DFT results

Crystal	Case	Method	Remark	Result
β-Si3N4(0001) with 6.0 NH2 and 6.0 NH per nm²	surface N atom (bonded to 2 Si, and to Zn of the adsorbate; 1.4 Å below the adsorbate-free surface's top heavy atom) beside the adsorbed product of the step N-H* + ZnEt2 → N-ZnEt* + C2H6, coverage 0.67 per nm²	PBEsol ΔSCF on r²SCAN+rVV10 geometries	its lab check passed, but had no case like this; the product may have lower forms	core-level N 1s binding energy (from the vacuum level of the adsorbate-free surface, calibrated to one measured line) 399.96 eV; core-level N 1s binding-energy shift (relative to the substrate's own line) -0.59 eV
α-cristobalite SiO<sub>2</sub>(101) slab with single (Q3) silanols at a coverage of 4.9 nm⁻²	N atom (in a molecule with no bond to the surface; bonded to 2 H and C; accepting an H bond from O, donating an H bond to O) of intact adsorbed BuNH2, coverage 0.61 per nm²	r²SCAN ΔSCF on r²SCAN+rVV10 geometries	its lab check passed, but had no case like this	core-level N 1s binding energy (from the vacuum level of the adsorbate-free surface, calibrated to one measured line) 405.33 eV